Calculated properties

Crystal & Symmetry & System & Method & Remark & Result \\
\hline
reaction Ir(EtCp)(chd)* + O* → Ir(cyclo[CH2CHCHCHCHCH])(EtCp)* + OH* on Ir(100) & - & chd: 1,3-cyclohexadiene & harmonic transition-state theory on RPBE//rev-vdW-DF2 & an adsorbate's ring lies on the surface, and has nearly left its metal; a lower path, on which other bonds change too, may exist & log10 of the reverse rate coefficient in s⁻¹ per surface site at 300 °C, for unit coverages of the reacting species -20.5 \\
antipolar orthorhombic (Pbca) HfO$_2$ with Y on 12.5% of the cation sites and compensating vacancies on 3.12% of the O sites, the dopants filling adjacent cation planes in turn normal to the polar phase's b axis & - & σ = 0, Hf$_{28}$Y$_4$O$_{62}$ supercell & PBEsol & - & pseudocubic lattice parameter, shortest axis 5.058 Å; intermediate pseudo-cubic cell parameter 5.101 Å; longest pseudocubic lattice constant 5.220 Å \\
gaseous i-C3F7 & - & name: heptafluoroisopropyl radical & binary-encounter-Bethe (BEB) theory on G0W0 levels//ωB97X-D3(BJ) & this method missed its lab check & peak electron-impact TICS 12.3 Å² \\
oxidation of the Ge–Si bond in the SiGe cluster model GeH$_2$F-SiH$_3$ by H$_2$O$_2$ in aqueous solution & - & stepwise oxidative pathway, 1 M etchant, 3 added explicit waters & ωB97M-V/SMD//B3LYP-D4 & this method missed its lab check; in ωB97M-V/SMD it lies below a neighboring minimum, so is no barrier from that side & ΔG at 25 °C from the separated reactants to the first transition state (Si–O bond formation with hydrogen transfer) 66.2 kJ mol⁻¹ \\
SiH$_4$* dissociation to SiH$_3$* + H* on Cl/Rh(211) with 5.6 Cl atoms/nm² & - & simulation cell of 1.07 nm² in the surface plane & rev-vdW-DF2 & this method missed its lab check on clean surfaces' barriers; an adsorbed state may be short-lived; no saddle, as the path falls straight to the products; the top lies below the separated reactants or products & ΔE from the separately adsorbed products to the top of the proposed path 2.23 eV \\
Ga-Zn-O in the amorphous phase (Ga:Zn at. ratio 5:1) & - & O atom (of those within 4 Å) whose 1s level changes most at interstitial H (charge -1) & LAK on r²SCAN geometries & such values missed their lab check; a learned potential made the glass; some sites include a lasting rearrangement of the glass; most sites probably have a lower form & absolute value of C_Q(¹⁷O), averaged over 32 sites 4.58 MHz; smallest magnitude of C_Q = e²qQ/h for ¹⁷O among 32 sites 2.42 MHz; max abs(C_Q) of ¹⁷O over 32 sites 6.08 MHz; 1σ spread in the magnitude of C_Q(¹⁷O) across 32 sites 1.06 MHz; average magnitude of C_Q = e²qQ/h for ¹⁷O over the 8 sites with a bonding environment of 2 Ga and 1 Zn 4.92 MHz; magnitude of the ¹⁷O quadrupole coupling constant C_Q (e²qQ/h), mean of 18 sites bonded to 3 Ga 4.84 MHz \\
Y$_2$Si$_2$O$_7$ in the amorphous state & - & reaction Si-O + NH3 → Si-NH2 + H-O of one molecule with one Si-O bond, site selected as typical, Si–O distance 1.67 Å, first shell of 4 O for the attacked Si and 2 Si for the leaving O, Si–O–Si = 123° & r²SCAN+rVV10 & a learned potential made the glass; other bonds change too; rough, as the saddle's unstable mode wasn't resolved & zero-point energy (ZPE) contribution to the transition state energy, referenced to the isolated molecule and the empty glass 0.12 eV \\
adsorbed Zn 5-mer on O-modified W(110) (2×1 adlayer, θ = 1/2, threefold-coordinated sites) & - & most stable flat-lying geometry & r²SCAN+rVV10 & the flat form isn't level & closest Zn···Zn contact within the cluster 2.52 Å; distance to the nearest surface O atom 2.28 Å; Bader charge transfer from the cluster to the support (positive when the cluster loses electrons) 0.76 e; total Hirshfeld spin moment of the cluster 0.0 μ_B; E$_{adh}$ (vs. isolated cluster at its as-adsorbed geometry, positive if bound) 6.10 eV \\
interstitial oxygen in amorphous Ga$_2$O$_3$ & - & site hosting a peroxo group at defect charge 0, each O bound to two Ga (1.97, 1.98 Å for one and 1.94, 1.95 Å for the other), Fermi level at the bottom of the conduction band, with respect to 1/2 O$_2$ & HISS & a learned potential made the glass; not checked against measurements, and a related check on crystals missed; one site in one model; includes a lasting rearrangement of the glass & defect formation energy E^f[X^q] for q = -2 -3.26 eV \\
Si(001) with an overlayer of SiO$_2$ & - & added P atom (bonded to 3 Si at 2.29 to 2.31 Å; 0.6 Å into the Si from the interface) at a Si dangling bond (backed by three Si, a model of the Pb1 centre) with P in place of the Si (charge 0; 0.6 Å into the Si from the interface) in a stack & HSE06 ΔSCF & atoms' shifts narrowly missed their lab check; one small model of the interface & P 2p3/2 BE (vs. Si VBM, calibrated to one measured peak) 128.45 eV \\
wurtzite GaN & P6$_3$mc, hexagonal & Be-Fe pair (BeGa–FeGa), charge 0, spin 3, about C1 symmetry, nucleus: Ga with 4 N at 1.93 to 1.95 Å, 4.5 Å from the atom with the most spin & PBEsol on HSE06 geometries & a state with opposed spins is lower; not HSE06's ground state; not a gapped ground state in this method; the isotropic part lacks core polarization & isotropic hyperfine parameter a(⁶⁹Ga) -12.4 MHz; ⁶⁹Ga anisotropic hyperfine parameter b (A∥ = a + 2b) 0.39 MHz \\
Ti(CH$_2$)Cl$_3$ + OH abstraction channel of the gas-phase O + Ti(CH$_3$)Cl$_3$ reaction & - & - & ωB97X-D3(BJ) & - & Hirshfeld charge of Ti in the first product 0.43 e; length of the new oxygen–hydrogen bond in the second reaction product 0.98 Å; Mayer's bond order for the new oxygen-hydrogen bond in the second-listed product 0.99; Hirshfeld charge of the oxygen atom in the second product -0.17 e \\
quartz (SiO$_2$) & P3$_2$21, trigonal & B-Ge pair (BSi–GeSi), total magnetic moment 1 μB for q = -2 and 0 μB for q = -3, metastable configuration at q = -3 & r2SCAN & one charge is never the lowest (negative U); the pair isn't bound at some charges; an unsure charge correction; this method missed its lab check & charge-state transition level (2-/3-) referenced to the VBM 6.19 eV; charge-state transition level (2-/3-) under the CBM 0.42 eV \\
MgCl$_2$ on GaS (antiparallel heterobilayer, AbbA CbA stacking) & - & stacking listed bottom to top, anions in uppercase, layers strained to a common in-plane lattice constant & rev-vdW-DF2 with spin-orbit coupling & not checked against measurements & valence-band maximum (VBM) energy referenced to the upper vacuum level, at a fraction 0.25 of the path from Γ to K -6.279 eV; proportion of the valence-band-edge state localised in layer 1 from the bottom 97 %; proportion of the valence-band-edge state localised in layer 2 from the bottom 3 %; E$_{CBM}$ at Γ w.r.t. the vacuum above the top surface -3.896 eV; fraction of the CBM state localized on layer 1 from the bottom 98 %; fraction of the CBM state localized on layer 2 from the bottom 2 % \\
gaseous Pt(CO)2(thf) & - & name: dicarbonyl(tetrahydrofuran)platinum & ωB97X-D3(BJ) & - & Hirshfeld charge on Pt 0.05 e; least positive Hirshfeld partial charge among the CO ligands -0.08 e; highest sum of the C and O Hirshfeld charges within one carbonyl ligand -0.06 e; Hirshfeld charge of the coordinated thf 0.09 e \\
monoclinic ZrO2 & P21/c & N on O's site, on the O site with 3 Zr neighbours at a mean 2.09 Å, net spin 1 μB at charge 0 and 0 μB at charge -1, in a metastable form at charge -1 & HSE06 & one charge is never the lowest (negative U); the host also self-traps holes; such values missed their lab check & emission bandwidth at 0 K for hole capture by a center of charge -1 0.56 eV \\
argutite (GeO$_2$) & - & As-Si pair (AsGe–SiGe), charge 0, spin 1/2, about C2v symmetry, nucleus: Ge with 6 O at 1.87 to 1.92 Å, 2.93 Å from the atom with the most spin & HSE06 & this charge is never the stable one; the isotropic part lacks core polarization & smallest-magnitude principal value of the ⁷³Ge hyperfine tensor -21.5 MHz; principal HFCC A(⁷³Ge), intermediate in magnitude -21.6 MHz; principal component of A(⁷³Ge) with the largest absolute value -21.7 MHz \\
amorphous In-Ga-Zn oxide (In:Ga:Zn = 2:3:1) & - & O atom (neighbours Ga at 1.92 Å (which has 4 O), Ga at 1.93 Å (4 O), Zn at 2.22 Å (4 O), Zn at 2.25 Å (4 O); 1.72 Å from the defect) at an O vacancy (charge +2; the missing O was bonded to 2 Ga and 1 Zn; nearest metals Ga at 2.0 Å, Zn at 2.1 Å, Zn at 2.7 Å, Ga at 3.2 Å and Ga at 3.2 Å), 1 eV broadening, energy scale calibrated to ZnO's measured peak & r²SCAN with half a core hole & not checked against measurements; a learned potential made the glass; includes a lasting rearrangement of the glass & O K-edge absorption cross section at the 1st of 2 peaks 1.52 Mb; σ$_{peak}$ (O K-edge, 2nd of 2 peaks) 1.31 Mb \\
hydroxylated wurtzite ZnO(0001), with 5.6 bridging OH per nm² & - & ordered monolayer of the aminosilane C16H37NSi (O-H* + R-SiMe2(NMe2) → O-SiMe2R* + HNMe2, R = dodecyl), areal density 2.77 nm⁻², 1-molecule supercell & BEEF-vdW on rev-vdW-DF2 geometries & not checked against measurements; the polar slab has an unscreened field & reaction energy per molecule relative to the uncoated surface and gas-phase molecules (negative = favorable) -1.50 eV \\
a-In–Ga–Zn–O with cation ratio In:Ga:Zn = 10:1:1 & - & In atom (bonded to 6 O; 3.79 Å from the defect) at an O vacancy holding one H (charge -1; as H on metal; the missing O was bonded to 2 In and 1 Ga; nearest metals In at 1.6 Å, In at 2.1 Å, Ga at 2.4 Å, Zn at 3.6 Å and In at 3.9 Å) & HSE06 on r²SCAN geometries & such values missed their lab check, which had only other elements; a learned potential made the glass; it may ionize in a larger cell; metals trap two of the electrons, and in HSE06 such forms are almost never as stable as charge +1 & ¹¹⁵In nuclear quadrupole coupling constant (C_Q) -121 MHz \\
reaction CH3* → CH2* + H* on Al-terminated Al3Ta(110) precovered with 8.6 CH3 per nm² & - & simulation cell of 1.4 nm² in the surface plane & harmonic transition-state theory on optB88-vdW//rev-vdW-DF2 & the same calculation in rev-vdW-DF2 missed its lab check on clean surfaces' barriers; the layer has a lower arrangement that the search missed; the layer rearranges into a higher form than its reference, and a lower one may exist; a lower path, on which other bonds change too, may exist; the barrier may be too low, as DFT didn't follow the whole path & log10(k$_1$/s⁻¹), forward step, T = 200 °C 5.1; log10(k$_1$/s⁻¹), forward step, T = 300 °C 6.5; log10(k$_1$/s⁻¹), forward step, T = 400 °C 7.4 \\
the aqueous cleavage of the Si-Si bond of Si(OH)3-Si(SiH3)(GeH3)2 (a cluster model of SiGe) by HF2⁻ & - & 3 further explicit waters, etchant at 1 mol/L, associative path & B3LYP-D4/C-PCM & this method missed its lab check & Gibbs free energy increase at 25 °C between the two points that define the ωB97M-V barrier 58.6 kJ mol⁻¹ \\
a-In–Ga–Zn–O with cation ratio In:Ga:Zn = 5:1:6 & - & O atom (of a hydroxyl; neighbours In at 2.18 Å (which has 5 O), In at 2.22 Å (6 O), In at 2.55 Å (6 O); H at 0.971 Å; 0.97 Å from the defect) at interstitial H (charge +1; as a hydroxyl; nearest metals In at 2.6 Å, In at 2.7 Å, In at 2.7 Å, Zn at 2.9 Å and Ga at 2.9 Å), broadening of 1 eV, energy axis shifted so the ZnO peak matches experiment & r²SCAN with a full core hole & such values missed their lab check; a learned potential made the glass; includes a lasting rearrangement of the glass & X-ray absorption onset E$_{onset}$ at the O K edge (0.25 Mb criterion) 533.22 eV; center of gravity of the O K-edge absorption from 528 to 548 eV 539.06 eV; X-ray absorption peak energy E$_p$ (O K edge, 1st of 3 peaks) 535.4 eV; energy position of oxygen K-edge XANES peak 2 of 3 538.6 eV; energy position of peak 3 of 3 in the O K-edge absorption spectrum 541.3 eV \\
amorphous GeSe2 & - & one Xe atom, at one cell's bottleneck, centred 2.04 Å from the nearest atom of the undisturbed glass, closest contact Xe to Se 3.29 Å & r²SCAN+rVV10 & not checked against measurements; a learned potential made the glass; the top is approximate, as no saddle converged & activation energy for permeation, from the gas phase to the top of the easiest path through the glass 1.24 eV; E$_{TS}$ − E$_{min}$ for diffusion (TS: highest point of the easiest path through the glass, min: lowest-energy site) 1.33 eV; zero-point energy correction to the permeation barrier 0.01 eV \\